DFT results

compound; space group; case; functional; remark; ionization energy [eV]
FrOsF6; No. 148; (11-20) face, slab thickness = 4.0 Å; r²SCAN+D3(BJ)-ATM; -; 7.08
K2TlCl3; No. 71; (001) face, slab thickness = 6.7 Å; rVV10+SOC; -; 4.96
Cd3Hg2SeTe4; R3m; (11-20) surface, 9.1 Å film; DFT-r2SCAN; -; 5.44
CaLa2ZrO6; No. 148; (11-20) face, slab thickness = 6.0 Å; DFT-PBEsol; doubtful: this method may have relaxed the cell to another structure than the given one; 5.57
K2S2O5; No. 11; (010) face, slab thickness = 6.1 Å; HISS; -; 6.86
manganese gallate; No. 12; (010) face, slab thickness = 4.5 Å; DFT-HSE06; not the ground state; 5.39
thallium(I) oxide; No. 166; freestanding sheet, 4L; DFT (LDA); -; 4.83
CdSnAsSb; No. 160; (11-20) face, slab thickness = 4.4 Å; DFT-r2SCAN; -; 5.20
bismuth oxysulfide; No. 58; (100) face, slab thickness = 7.6 Å; DFT-PBEsol; -; 4.97
Sb6S4Se2Te3; -; neutral S_Se center (3-fold site) in a sheet, 30-atom simulation cell; DFT-HSE06; doubtful; 5.29
Zn2TaN3; No. 36; (100) face, slab thickness = 14.6 Å; HISS; -; 6.61
Rb2CuAuCl6; No. 139; (100) face, slab thickness = 10.5 Å; DFT (LDA); -; 6.08
SrAuBiSe3; P21/m; (010) surface, 12.2 Å film; DFT (LDA); -; 5.40
In2Ga2Se3Te; Pm; sheet, 1 layer; r²SCAN+D3(BJ); doubtful; 6.19
Tl2MnSiSe4; No. 121; (100) face, slab thickness = 4.0 Å; DFT-r2SCAN; not the ground state; 5.25
SrMnPdAs2; No. 119; (100) face, slab thickness = 4.2 Å; DFT-PBEsol; -; 4.54
SnAt2; -; Al substituting for Sn in a sheet, 1 in 12; DFT-r2SCAN; -; 4.63
Hf3Zr2S2Se8; No. 8; freestanding sheet, 1L; rVV10; -; 5.80
ordered Ga0.2Al0.8N; No. 82; (100) face, slab thickness = 3.5 Å; TASK; -; 5.43
Cd2HgZn2Se5; No. 160; (11-20) face, slab thickness = 6.3 Å; DFT-PBEsol; -; 5.59
CsVSe2; C2/c; (001) surface, 8.0 Å film; DFT-r2SCAN; -; 4.19
2H-aluminum phosphide; -; (11-20) face, slab thickness = 3.9 Å; DFT-r2SCAN; -; 6.21
Bi3GaO6; No. 14; (001) face, slab thickness = 16.2 Å; DFT-HSE06; doubtful: the cells may differ in a second way, such as a distortion that only some of them made, so their differences needn't come from the stated change; 5.53
Ba4GeBr4; No. 12; (001) face, slab thickness = 10.0 Å; rev-vdW-DF2; -; 3.32